Computed values

According to PBEsol on HSE06 geometries, the (V_{O}–Ge_{La}) defect complex in hexagonal lanthanum oxide (charge 0, spin 1/2, on the O site with 4 La at a mean 2.39 Å, about Cs symmetry, nucleus: La with 7 O at 2.40 to 2.74 Å, 5.59 Å from the atom with the most spin) (remark: this charge is never the stable one; the isotropic part lacks core polarization) has an isotropic hyperfine constant a_iso of ¹³⁹La of 10.8 MHz and a b(¹³⁹La) (A∥ = a_iso + 2b) of 1.31 MHz.
According to PBEsol on HSE06 geometries, La on Zr's site next to N on O's site in monoclinic ZrO2 (P21/c) (charge +1, spin 1/2, on the O site with 3 Zr at a mean 2.09 Å, about C1 symmetry, nucleus: La with 6 O at 2.24 to 2.44 Å and 1 N at 2.94 Å, part of the defect, 2.94 Å from the atom with the most spin) (remark: the isotropic part lacks core polarization) has an isotropic hyperfine constant a_iso of ¹³⁹La of -0.97 MHz and a b(¹³⁹La) (A∥ = a_iso + 2b) of 1.26 MHz.
At the DD-PBE0 on HSE06 geometries level, the (Y_{Zr}–La_{Zr}) defect complex in zircon-type ZrSiO4 (charge 0, spin 1, about C1 symmetry, nucleus: La with 8 O at 2.30 to 2.48 Å, part of the defect, 4.85 Å from the atom with the most spin) (remark: the defect's images may have set the spin's place; the isotropic part lacks core polarization) shows an isotropic hyperfine constant a_iso of ¹³⁹La of 24.1 MHz and a b(¹³⁹La) (A∥ = a_iso + 2b) of 13.7 MHz.
According to PBEsol on HSE06 geometries, the (La_{Hf}–F_{O}) defect complex in hafnon (hafnium silicate) (charge -1, spin 1/2, about Cs symmetry, nucleus: La with 7 O at 2.31 to 2.46 Å and 1 F at 2.42 Å, part of the defect, 4.18 Å from the atom with the most spin) (remark: this charge is never the stable one; the isotropic part lacks core polarization) has an isotropic hyperfine constant a_iso of ¹³⁹La of 0.50 MHz and a b(¹³⁹La) (A∥ = a_iso + 2b) of 0.05 MHz.
At the PBEsol on HSE06 geometries level, the (Y_{Al}–La_{Al}) defect complex in α-alumina (charge -1, spin 1/2, about C1 symmetry, nucleus: La with 9 O at 2.18 to 3.06 Å, part of the defect, 3.37 Å from the atom with the most spin) (remark: hardly checked against measurements for such a metal; the isotropic part lacks core polarization) shows an isotropic hyperfine constant a_iso of ¹³⁹La of 217 MHz and a b(¹³⁹La) (A∥ = a_iso + 2b) of 9.05 MHz.
At the DD-PBE0 on HSE06 geometries level, the (Ta_{Hf}–La_{Hf}) defect complex in HZO (Pc) (polar orthorhombic phase, Hf and Zr in alternate (001) planes, charge +1, spin 1/2, about C1 symmetry, nucleus: La with 8 O at 2.29 to 2.96 Å, part of the defect, 2.32 Å from the atom with the most spin) (remark: a lower, rearranged state exists; the isotropic part lacks core polarization) shows an isotropic hyperfine constant a_iso of ¹³⁹La of 106 MHz and a b(¹³⁹La) (A∥ = a_iso + 2b) of 48.1 MHz.
At the DD-PBE0 on HSE06 geometries level, the (W_{Hf}–La_{Hf}) defect complex in m-hafnium oxide (charge -2, spin 3/2, about C1 symmetry, nucleus: La with 7 O at 2.24 to 2.48 Å, part of the defect, 3.83 Å from the atom with the most spin) (remark: hardly checked against measurements for such a metal; the isotropic part lacks core polarization) shows an isotropic hyperfine constant a_iso of ¹³⁹La of 3.47 MHz and a b(¹³⁹La) (A∥ = a_iso + 2b) of -0.41 MHz.